{"formula": "SnAs4Te7", "sg": "P-3m1", "xc": "r²SCAN+rVV10", "shear modulus [GPa]": 24.7, "Young's modulus [GPa]": 60.5, "Poisson ratio": 0.22, "density [g/cm³]": 6.34, "hydrostatic bulk modulus [GPa]": 32.5, "universal anisotropy index": 2.1}
{"formula": "Sn2AgTeS3", "sg": "R-3m", "xc": "r²SCAN+rVV10", "shear modulus [GPa]": 16.8, "Young's modulus [GPa]": 45.2, "Poisson ratio": 0.35, "density [g/cm³]": 5.25, "hydrostatic bulk modulus [GPa]": 44.4, "universal anisotropy index": 2.1}
{"formula": "Sr2AuBi", "sg": "Fm-3m", "xc": "r²SCAN+rVV10", "shear modulus [GPa]": 23.5, "Young's modulus [GPa]": 59.2, "Poisson ratio": 0.26, "density [g/cm³]": 7.80, "hydrostatic bulk modulus [GPa]": 40.8, "universal anisotropy index": 0.46}
{"formula": "Ca2GeS4", "sg": "Fddd", "xc": "r²SCAN+rVV10", "shear modulus [GPa]": 20.7, "Young's modulus [GPa]": 54.8, "Poisson ratio": 0.32, "density [g/cm³]": 2.70, "hydrostatic bulk modulus [GPa]": 51.1, "universal anisotropy index": 0.55, "experimental value": "Ca2GeS4 (orthorhombic, Pnma): density = 2.66 g/cm³ (calculated from X-ray cell)"}